DFT results

At the the Bethe-Salpeter equation (on r²SCAN's bands) level, CsB(OH)4·2H2O [C2] (gap: G0W0) shows an Eb^BSE (lowest singlet exciton) of 1.161 eV, an energy of the first bright exciton relative to the lowest singlet exciton of 140 meV, an E(first non-dark singlet) − E(S1) of 140 meV, a total oscillator strength of the first bright excitonic transition of 0.13 per nm³, a lowest bright exciton oscillator strength for optimally polarised light of 0.4 per nm³ and an energy of the lowest singlet exciton relative to the lowest triplet of 164.0 meV.